Formula	Case	Method	Remark	Ti-Br separation at the saddle point (bond formed in the reaction) [Å]	Ti-Br interatomic distance at the saddle point, shorter of two bonds the reaction breaks [Å]	Ti-Br distance at the transition state, a bond that the reaction breaks, longer of two [Å]	Lower bound on the magnitude of the transition-state imaginary frequency [cm^-1]
Ti(0001) with a terrace Br coverage of 0.8 nm⁻²	etch step *Ti + *Br → TiBr(g) (the Ti is an adatom, and takes Br from the terrace), lateral cell area of 1.19 nm²	r²SCAN+rVV10	r2SCAN+rVV10's magnetism here may be an artefact; the saddle may be that of another motion	3.91	2.61	3.28	43